First-principles data

chalcopyrite ZnSnAs2 by r2SCAN+rVV10 -> total magnetic moment per atom 0.00 μB per atom
Mn2Ga2S5 in P-3m1 by r2SCAN+rVV10 -> D_calc 3.83 g/cm^3, formation energy with respect to competing phases 15 meV per atom, cohesive energy Ec 4.10 eV atom⁻¹; vs expt.: density = 3.73 g/cm³ (trigonal)